DFT results

According to DD-RSH-CAM, ruthenium at a substitutional site (Ru_Ge) in alpha-Ge (remark: an unsure finite-size correction; unreliable, as a larger cell changes the relaxation energy greatly; this method missed its lab check on levels) has a mean phonon energy ħω for hole capture at q = -1 of 21 meV.